Calculations on trigonal Ge2As4Te3 (space group P-3m1, trigonal) with r2SCAN+D4 yield a density ρ of 5.80 g/cc and an energy above the convex hull of competing phases of 59 meV atom⁻¹.

Calculations on Fe3Be2Ge (space group P-3m1) with r²SCAN yield a density ρ of 6.64 g/cc, a cohesive energy of 4.20 eV atom⁻¹ and a DOS at E_F of 0.59 per eV per atom.